DFT results

Q: What does r²SCAN give for HgSn2Pb2Se5 (#8)?
A: The electron band mass is 0.23 m₀.

Task: estimate the r²SCAN result for ZnNaSeH (#166).
Answer: electron band mass 0.21 m₀

Task: estimate the r²SCAN result for Al2Se5 (#87).
Answer: electron band mass 0.65 m₀

Task: estimate the LDA result for InCd2NaSe4 (#121).
Answer: electron band mass 0.11 m₀

Task: estimate the PBEsol result for ordered Mg0.25Zn0.75Se0.75Te0.25 (#160).
Answer: electron band mass 0.11 m₀

Q: What does r²SCAN+rVV10 give for ordered InTe0.5Se0.25S0.25 (#160)?
A: The electron band mass is 0.11 m₀.

Task: estimate the PBEsol result for BiTlLi2Br6 (#148) (remark: doubtful).
Answer: electron band mass 0.52 m₀

Task: estimate the optB88-vdW result for Y3O4I (#123).
Answer: electron band mass 0.90 m₀